ZnIn3AsTe4 (P1) by DFT (PBEsol) => conduction-band effective mass 0.06 m₀
InPS3 (Immm) by DFT (PBEsol) (remark: doubtful) => conduction-band effective mass 1.09 m₀
K2InBiBr6 (R3) by DFT (PBEsol) => conduction-band effective mass 0.45 m₀
Rb2LiIrBr6 (P-3m1) by r2SCAN meta-GGA => conduction-band effective mass 1.01 m₀
PtZnGe4N4 (P42/mcm) by DFT (PBEsol) => conduction-band effective mass 0.35 m₀
CaHfN2 (I-42d) by HSE06 hybrid DFT => conduction-band effective mass 0.47 m₀
Ca3Sb2S4Te2 (R-3m) by rVV10 => conduction-band effective mass 0.21 m₀
Nb2S5 (C2/c) by r²SCAN+D3(BJ) => conduction-band effective mass 0.23 m₀
ordered In0.6Al0.4P0.2As0.8 (R3m) by r2SCAN meta-GGA => conduction-band effective mass 0.07 m₀
CaAgTeI (R-3m) by rVV10 => conduction-band effective mass 0.24 m₀
NaFeO6Cl (P312) by TASK (remark: doubtful) => conduction-band effective mass 6.80 m₀
ordered In0.5Al2.5N2As (R3) by mBJ => conduction-band effective mass 0.29 m₀
AgCuAl2Te4 (I-42m) by r2SCAN meta-GGA => conduction-band effective mass 0.14 m₀
SrPbF4 (R-3m) by r2SCAN meta-GGA => conduction-band effective mass 0.60 m₀
InGaAlAs3 (Cm) by EV93 => conduction-band effective mass 0.08 m₀
ordered Mg0.5Hg0.5S (P3m1) by v2-sregTM => conduction-band effective mass 0.14 m₀